DFT results

* interstitial C near the interface of SiO2 on the polar faces of 4H-SiC, 0.5 Å into the 4H-SiC from interface 1, the Si face, (0001), of 4H-SiC against SiO2, bonded to 2 C + 1 Si at charge +2, bonded to 1 C + 3 Si at charge -2: TASK (remark: one site in one model; a lower state of another sort isn't counted; the same calculation in HSE06 missed its lab check) transition level above valence band of 4H-SiC (0/-1) 2.01 eV